Simulation summary

With RPBE//rev-vdW-DF2, we obtain for chd adsorbed on Mo(110) precovered with 2.3 (EtCp) per nm² (1.75 nm² cell, chd: 1,3-cyclohexadiene) (remark: the same calculation in rev-vdW-DF2 missed its lab check on clean surfaces; the clean surface's cell may differ in width) a change in E_ads with respect to the pristine surface (positive = less strongly bound) of 2.33 eV.

With r²SCAN+rVV10//rev-vdW-DF2, we obtain for CH₂OH on the Ru(0001) surface at a 2,4-dimethylpentadienyl precoverage of 1.3 nm⁻² (1.59 nm² cell, dmpd: 2,4-dimethylpentadienyl) (remark: the same calculation in rev-vdW-DF2 missed its lab check on clean surfaces; the clean surface's cell may differ in width) a change in E_ads with respect to the pristine surface (positive = less strongly bound) of 0.21 eV.

Calculations on RhH(CO)₄ on O-precovered Rh(111) (10.2 O/nm²) (in-plane cell area 1.57 nm²) with r²SCAN+rVV10//rev-vdW-DF2 (remark: the same calculation in rev-vdW-DF2 missed its lab check on clean surfaces; it may split as it lands; a bond is so stretched that an adsorbate may be little more than its pieces; an adsorbed state may be short-lived; the clean surface was searched harder than the layer; the slab's lower magnetic state isn't used; the clean surface's cell may differ in width) yield a change in E_ads with respect to the pristine surface (positive = less strongly bound) of 1.99 eV.

With optB88-vdW//rev-vdW-DF2, we obtain for NO* on hfac-precovered Ir(111) (1.9 hfac/nm²) (1.61 nm² cell, hfac: hexafluoroacetylacetonate) (remark: the same calculation in rev-vdW-DF2 missed its lab check on clean surfaces; the clean surface's cell may differ in width) a change in E_ads with respect to the pristine surface (positive = less strongly bound) of 0.11 eV.